Task: estimate the r2SCAN+rVV10 result for a RhAl(001)/PbZr0.5Ti0.5O3(001)/RhAl(001) capacitor (P4mm film, Rh-terminated electrodes) under short-circuit boundary conditions (17 cation planes thick, ending in PbO, ordered alloy, CsCl-type RhAl strained to fit the film, abrupt single-domain model) (remark: not checked against measurements; the electrode is strained by up to 5.2%).
Answer: zero-field P⊥ of the film-center structure 82.4 μC/cm2, D at the film center 81.7 μC/cm2 and mid-film strain along the film normal, referenced to bulk with identical in-plane lattice constants -0.1 %

Q: What does r2SCAN+rVV10 give for a ferroelectric Pca2_1 ZrO2(001) film sandwiched between Ti-terminated TiN(111) electrodes under short-circuit conditions (8 cation planes thick, rock-salt TiN strained to fit the film, abrupt single-domain model, polarization counted from cubic fluorite, with 1/2 O added and 1/2 H added for each outermost cation at its top interface, polarized toward the top interface) (remark: not checked against measurements)?
A: The out-of-plane polarization change ΔPz from cubic fluorite to the film-center structure at zero field is 51.1 μC/cm2, the D at the film center is 50.6 μC/cm2, the mid-film strain along the film normal, referenced to bulk with identical in-plane lattice constants is -0.1 % and the bulk ⟨Δz⟩ (mean out-of-plane polar cation–anion offset) is 0.29 Å.

Task: estimate the r2SCAN+rVV10 result for a zero-bias MIM junction of FE ZrO2(111) (Pca2_1) with Ru(0001) on both sides (6 cation planes thick, hcp Ru strained to fit the film, abrupt single-domain model, polarization counted from cubic fluorite, with 1/2 O removed for each outermost cation at its top interface, polarized toward the top interface) (remark: not checked against measurements).
Answer: out-of-plane polarization change ΔPz from cubic fluorite to the film-center structure at zero field 29.5 μC/cm2, D at the film center 29.1 μC/cm2, mid-film strain along the film normal, referenced to bulk with identical in-plane lattice constants 0.1 % and bulk ⟨Δz⟩ (mean out-of-plane polar cation–anion offset) 0.17 Å

Task: estimate the r2SCAN+rVV10 result for a zero-bias MIM junction of FE HfO2(111) (Pca2_1) with Re(0001) on both sides (6 cation planes thick, hcp Re strained to fit the film, abrupt single-domain model, polarization counted from cubic fluorite) (remark: not checked against measurements).
Answer: out-of-plane polarization change ΔPz from cubic fluorite to the film-center structure at zero field 34.2 μC/cm2, D at the film center 34.8 μC/cm2, mid-film strain along the film normal, referenced to bulk with identical in-plane lattice constants 0.0 % and bulk ⟨Δz⟩ (mean out-of-plane polar cation–anion offset) 0.17 Å

Task: estimate the r2SCAN+rVV10 result for a shorted metal/ferroelectric/metal capacitor with P4mm BaTiO3 (001) on SrO-ended SrRuO3(001) (bottom) and under SrO-ended SrVO3(001) (top) (17 cation planes thick, ending in TiO2, cubic perovskite SrRuO3 and cubic perovskite SrVO3 strained to fit the film, abrupt single-domain model, polarized away from the top interface, reached by spontaneous reversal from the opposite polarity) (remark: not checked against measurements; a band edge is near the Fermi level in r2SCAN+rVV10, so carriers may spill into the film).
Answer: zero-field P⊥ of the film-center structure 30.5 μC/cm2

Q: What does r2SCAN+rVV10 give for a shorted capacitor of tetragonal (P4mm) BaTiO3 (001) between Pt(001) electrodes (17 cation planes thick, ending in TiO2, fcc Pt strained to fit the film, abrupt single-domain model, with Sn in place of all the outermost cations at its top interface, polarized toward the top interface) (remark: not checked against measurements)?
A: The zero-field P⊥ of the film-center structure is 42.5 μC/cm2, the D at the film center is 44.3 μC/cm2, the mid-film strain along the film normal, referenced to bulk with identical in-plane lattice constants is 0.9 % and the bulk ⟨Δz⟩ (mean out-of-plane polar cation–anion offset) is 0.14 Å.

Q: What does r2SCAN+rVV10 give for a zero-bias MIM junction of FE Hf0.5Zr0.5O2(001) (Pca2_1) with W(110) on both sides (8 cation planes thick, ordered alloy, bcc W strained to fit the film, abrupt single-domain model, polarization counted from cubic fluorite, with Sc in place of all the outermost cations and 1/2 O removed for each outermost cation at its top interface, polarized away from the top interface) (remark: not checked against measurements)?
A: The out-of-plane polarization change ΔPz from cubic fluorite to the film-center structure at zero field is 51.2 μC/cm2, the D at the film center is 50.2 μC/cm2, the mid-film strain along the film normal, referenced to bulk with identical in-plane lattice constants is 0.0 % and the bulk ⟨Δz⟩ (mean out-of-plane polar cation–anion offset) is 0.29 Å.

Q: What does r2SCAN+rVV10 give for a zero-bias MIM junction of FE HfO2(111) (Pca2_1) with Ru(0001) on both sides (6 cation planes thick, hcp Ru strained to fit the film, abrupt single-domain model, polarization counted from cubic fluorite, with 1/2 N added for each outermost cation at its top interface, polarized away from the top interface) (remark: not checked against measurements)?
A: The out-of-plane polarization change ΔPz from cubic fluorite to the film-center structure at zero field is 30.2 μC/cm2, the D at the film center is 29.7 μC/cm2, the mid-film strain along the film normal, referenced to bulk with identical in-plane lattice constants is 0.1 % and the bulk ⟨Δz⟩ (mean out-of-plane polar cation–anion offset) is 0.17 Å.

Task: estimate the r2SCAN+rVV10 result for a shorted capacitor of polar (Pca21) Hf0.5Zr0.5O2 (001) between Mo(110) electrodes (8 cation planes thick, ordered alloy, bcc Mo strained to fit the film, abrupt single-domain model, polarization counted from cubic fluorite, with Zr in place of all the outermost cations at its top interface, polarized toward the top interface) (remark: not checked against measurements).
Answer: out-of-plane polarization change ΔPz from cubic fluorite to the film-center structure at zero field 59.3 μC/cm2, D at the film center 60.6 μC/cm2, mid-film strain along the film normal, referenced to bulk with identical in-plane lattice constants -0.3 % and bulk ⟨Δz⟩ (mean out-of-plane polar cation–anion offset) 0.29 Å

Task: estimate the r2SCAN+rVV10 result for a shorted capacitor of wurtzite AlN (0001) between Al(111) electrodes (12 cation planes thick, fcc Al strained to fit the film, abrupt single-domain model) (remark: not checked against measurements; an electrode reconstructed).
Answer: P⊥ (E = 0, mid-film structure, vs. layered hexagonal) 135.3 μC/cm2, D at the film center 135.5 μC/cm2 and mid-film strain along the film normal, referenced to bulk with identical in-plane lattice constants 0.0 %

Q: What does r2SCAN+rVV10 give for a shorted capacitor of wurtzite Al0.67Sc0.33N (0001) between Pt(111) electrodes (8 cation planes thick, ordered alloy with zigzag chains of the rarer cation, fcc Pt strained to fit the film, abrupt single-domain model, with W in place of the metal of the electrode's first plane at its top interface, polarized away from the top interface) (remark: not checked against measurements)?
A: The P⊥ (E = 0, mid-film structure, vs. layered hexagonal) is 114.3 μC/cm2, the D at the film center is 118.9 μC/cm2, the mid-film strain along the film normal, referenced to bulk with identical in-plane lattice constants is 1.1 % and the bulk ⟨Δz⟩ (mean out-of-plane polar cation–anion offset) is 0.50 Å.

Q: What does r2SCAN+rVV10 give for a short-circuited ZrN(111)/ZnO(0001)/ZrN(111) capacitor with a wurtzite film and Zr-terminated electrodes (8 cation planes thick, rock-salt ZrN strained to fit the film, single domain) (remark: not checked against measurements; an interface reacted; a band edge is near the Fermi level in r2SCAN+rVV10, so carriers may spill into the film)?
A: The P⊥ (E = 0, mid-film structure, vs. layered hexagonal) is 84.7 μC/cm2.

Q: What does r2SCAN+rVV10 give for a short-circuited ZrN(111)/Ga0.67Sc0.33N(0001)/ZrN(111) capacitor with a wurtzite film and Zr-terminated electrodes (8 cation planes thick, ordered alloy with zigzag chains of the rarer cation, rock-salt ZrN strained to fit the film, single domain) (remark: not checked against measurements; an interface reacted; carriers spilled into the film in r2SCAN+rVV10, so barriers and fields reflect a pinned band edge, not the interface)?
A: The P⊥ (E = 0, mid-film structure, vs. layered hexagonal) is 121.9 μC/cm2 and the D at the film center is 126.3 μC/cm2.

Task: estimate the r2SCAN+rVV10 result for a ferroelectric Pca2_1 Hf0.5Zr0.5O2(001) film sandwiched between Ti-terminated TiN(111) electrodes under short-circuit conditions (8 cation planes thick, ordered alloy, rock-salt TiN strained to fit the film, abrupt single-domain model, polarization counted from cubic fluorite, with Zr in place of all the outermost cations at its top interface, polarized toward the top interface) (remark: not checked against measurements).
Answer: out-of-plane polarization change ΔPz from cubic fluorite to the film-center structure at zero field 49.1 μC/cm2, D at the film center 47.8 μC/cm2, mid-film strain along the film normal, referenced to bulk with identical in-plane lattice constants 0.1 % and bulk ⟨Δz⟩ (mean out-of-plane polar cation–anion offset) 0.29 Å

Task: estimate the r2SCAN+rVV10 result for the Mo(110)/wz-Al0.67Sc0.33N(0001)/Mo(110) heterostructure under short-circuit conditions (8 cation planes thick, ordered alloy with zigzag chains of the rarer cation, bcc Mo strained to fit the film, abrupt single-domain model, with 1/3 H added for each outermost cation at its top interface, polarized away from the top interface) (remark: not checked against measurements).
Answer: P⊥ (E = 0, mid-film structure, vs. layered hexagonal) 108.3 μC/cm2, D at the film center 109.2 μC/cm2, mid-film strain along the film normal, referenced to bulk with identical in-plane lattice constants 0.3 % and bulk ⟨Δz⟩ (mean out-of-plane polar cation–anion offset) 0.50 Å